Simulation summary

When Mn1 Nb2 Si2 [P4/mbm, #127] is calculated with r²SCAN, the average Bader volume of Nb is 14.7 Å³, the average Bader volume of Mn is 13.1 Å³ and the average Bader volume of Si is 16.2 Å³.
When B2 Ca2 O5 [P2₁/c, #14] is calculated with r2SCAN shifted to the HSE06 gap, the lowest photon energy with direct absorption coefficient α_dir ≥ 1 μm⁻¹ is 7.21 eV, the calculated E_onset − E_g is 0.68 eV, the lowest photon energy with direct absorption coefficient α_dir ≥ 10 μm⁻¹ is 8.12 eV, the linear absorption coefficient (direct transitions, 589 nm) is 0.00 per μm and the ideal solar cell efficiency η (thickness L = 0.5 μm, direct absorption) is 0.0 %.
When HoIrSi3 [I4mm] is calculated with r²SCAN, the optical dielectric constant (real part, 633 nm) is 0.58 and the imaginary permittivity ε″ at 633 nm is 26.
We ran r²SCAN on Mn1 N3 Sr2 [Cmce, #64] and found that its maximum integrated spin magnetization within an atomic sphere is 1.27 μB and its altermagnetic stabilisation energy, min E_other − min E_AM is -4.5 meV per magnetic atom.